Cd2SeS (space group I41/amd)
functional: HSE06 hybrid DFT
calculated smallest valence-to-conduction band separation at the same k-point: 1.54 eV
calculated E_gap with SO coupling: 0.64 eV

orthorhombic GaCaCsTe3 (space group Cmcm)
functional: HSE06+D3
calculated smallest valence-to-conduction band separation at the same k-point: 1.41 eV
calculated E_gap with SO coupling: 1.24 eV
mass density: 4.95 g cm⁻³
energy relative to the most stable decomposition products: 42 meV atom⁻¹

SrCaTi2O6 (space group Pmn21)
functional: HSE06 hybrid DFT
calculated smallest valence-to-conduction band separation at the same k-point: 3.87 eV
calculated E_gap with SO coupling: 3.82 eV
mass density: 4.61 g cm⁻³
energy relative to the most stable decomposition products: 13 meV atom⁻¹

orthorhombic rubidium silicate (Rb2SiO3) (space group Cmce)
functional: HSE06 hybrid DFT
calculated smallest valence-to-conduction band separation at the same k-point: 5.47 eV

monoclinic Ta2Zn2O7 (space group C2/m)
functional: r²SCANh
calculated smallest valence-to-conduction band separation at the same k-point: 5.06 eV
mass density: 6.83 g cm⁻³
energy relative to the most stable decomposition products: 104 meV atom⁻¹

orthorhombic bismuth indate (BiInO3) (space group Pnma)
functional: HSE06 hybrid DFT
calculated smallest valence-to-conduction band separation at the same k-point: 3.25 eV

orthorhombic ZrGa2O5 (space group Cmcm)
functional: HSE06 hybrid DFT
calculated smallest valence-to-conduction band separation at the same k-point: 5.32 eV

trigonal Mo2Al3Bi3Se13 (space group P312), without spin polarization
functional: HSE06+D3
calculated smallest valence-to-conduction band separation at the same k-point: 1.57 eV
mass density: 6.69 g cm⁻³

tetragonal CuLa2LiO2Te2 (space group P-4m2)
functional: HSE06 hybrid DFT
calculated smallest valence-to-conduction band separation at the same k-point: 2.74 eV

triclinic TaLi8O6 (space group P-1)
functional: HSE06 hybrid DFT
calculated smallest valence-to-conduction band separation at the same k-point: 1.81 eV

cubic W3Sr4S7 (space group Fm-3m)
functional: HSE06 hybrid DFT
calculated smallest valence-to-conduction band separation at the same k-point: 1.86 eV
calculated E_gap with SO coupling: 1.66 eV

BeB2O4 (space group P1)
functional: HSE06 hybrid DFT
calculated smallest valence-to-conduction band separation at the same k-point: 9.79 eV